{"formula": "O interstitial in amorphous InGaZnO4 (cooling rate 3 K/ps)", "case": "at a site where it rests at charge 0 as a peroxide ion, with O bonded to Ga at 2.01 Å, In at 2.19 Å, In at 2.30 Å, and O bonded to Zn at 1.96 Å, In at 2.42 Å", "xc": "HSE06 hybrid DFT", "remark": "a learned potential made the glass; not checked against measurements, and a related check on crystals missed; a single hole may be bound too weakly; one site in one model", "(−1/0) defect level below the bottom of the conduction band [eV]": 0.69, "(−2/−1) defect level below the bottom of the conduction band [eV]": 1.10, "(−1/0) defect level above the top of the valence band [eV]": 1.96, "(−2/−1) defect level above the top of the valence band [eV]": 1.54}
{"formula": "nitrogen substituting for oxygen in amorphous gallium zinc oxide with Ga:Zn = 1:2", "case": "avg. over sites", "xc": "HSE06 (relaxed in HSE06)", "remark": "a learned potential made the glass; not checked against measurements, and a related check on crystals missed", "(0/+1) defect level below the bottom of the conduction band [eV]": 1.40, "(−1/0) defect level below the bottom of the conduction band [eV]": 1.14, "(−1/+1) defect level above the top of the valence band [eV]": 1.52, "(0/+1) defect level above the top of the valence band [eV]": 1.40, "(−1/0) defect level above the top of the valence band [eV]": 1.65}
{"formula": "interstitial O2 in amorphous In-Ga-O (In:Ga = 1:5)", "case": "mean over sites beside voids", "xc": "r2SCAN meta-GGA", "remark": "a learned potential made the glass; not checked against measurements, and a related check on crystals missed", "(−2/0) defect level below the bottom of the conduction band [eV]": 0.67, "(−1/0) defect level below the bottom of the conduction band [eV]": 0.83, "(−2/−1) defect level below the bottom of the conduction band [eV]": 0.52}
{"formula": "chlorine substituting for oxygen in amorphous gallium zinc oxide with Ga:Zn = 5:1", "case": "O site originally coordinated by two Ga at 1.81 and 1.92 Å and one Zn at 2.02 Å", "xc": "r2SCAN meta-GGA", "remark": "a learned potential made the glass; not checked against measurements; one site in one model; the ion has left its site, so it's more like an interstitial near a neutral vacancy; includes a lasting rearrangement of the glass", "(−1/+1) defect level below the bottom of the conduction band [eV]": -0.42}
{"formula": "a-In-Ga-O (In:Ga = 1:2) containing an O_i defect", "case": "site where the 0 charge state forms a peroxide anion, each O coordinated to two Ga, at 1.91 and 1.94 Å for one O and 1.99 and 2.03 Å for the other", "xc": "HSE06 (relaxed in HSE06)", "remark": "a learned potential made the glass; not checked against measurements, and a related check on crystals missed; one site in one model; includes a lasting rearrangement of the glass", "(−1/0) defect level below the bottom of the conduction band [eV]": 0.75}
{"formula": "B-Nb2O5", "case": "P substituting for Nb", "xc": "HSE06 hybrid DFT", "remark": "a charge may not be stable; the host's gap is unsure", "(−2/0) defect level below the bottom of the conduction band [eV]": 0.20}
{"formula": "a-Sn-Zn-O (Sn:Zn = 1:2) containing an H_i defect", "case": "sample-averaged value", "xc": "HSE06 (relaxed in HSE06)", "remark": "a learned potential made the glass; not checked against measurements; the RPA puts such levels lower in energy", "E_CBM − ε(+1/-1) for the lowest-energy site at each q (hydride only at q = -1) [eV]": -0.75}
{"formula": "oxygen vacancy in amorphous mixed In–La oxide, metal ratio In:La = 5:1", "case": "5 sites averaged, 3 In and 1 La around the O site", "xc": "HSE06 hybrid DFT", "remark": "a learned potential made the glass; not checked against measurements; the RPA puts such levels lower in energy; some of its traps are shallow in r2SCAN, and may ionise in a larger cell; at some sites another trap is over 1 eV lower", "Ec − E(+2/0), both charge states taken after any downhill hop [eV]": -0.41}
{"formula": "nitrogen substituting for oxygen in amorphous gallium zinc oxide with Ga:Zn = 1:1", "case": "substitution at O sites coordinated to 1 Ga and 3 Zn, mean of 3 sites", "xc": "HSE06 hybrid DFT", "remark": "a learned potential made the glass; not checked against measurements, and a related check on crystals missed; a single hole may be bound too weakly", "(0/+1) defect level below the bottom of the conduction band [eV]": 1.18, "(−1/0) defect level below the bottom of the conduction band [eV]": 1.30, "(0/+1) defect level above the top of the valence band [eV]": 1.59, "(−1/0) defect level above the top of the valence band [eV]": 1.47}
{"formula": "interstitial O in amorphous In-Ga-Zn oxide (In:Ga:Zn = 2:1:2)", "case": "at a site where it rests at charge 0 as a peroxide ion, with O bonded to Zn at 1.95 Å, In at 2.14 Å, and O bonded to In at 2.17 Å, In at 2.34 Å", "xc": "HSE06 hybrid DFT", "remark": "a learned potential made the glass; not checked against measurements, and a related check on crystals missed; the RPA puts such levels lower in energy; one site in one model", "(−2/0) defect level below the bottom of the conduction band [eV]": 0.64}
{"formula": "molybdenite (MoS2)", "sg": "P6_3/mmc", "case": "Pt substituting for Mo", "xc": "HSE06 hybrid DFT", "remark": "spin-orbit coupling matters here, and is left out; less sure for a partly filled d or f shell", "(−1/0) defect level below the bottom of the conduction band [eV]": 0.72}
{"formula": "tetragonal ZrO2", "case": "Si substituting for Zr", "xc": "DD-RSH-CAM", "remark": "the carriers may be the host's own", "(−2/0) defect level below the bottom of the conduction band [eV]": 0.54}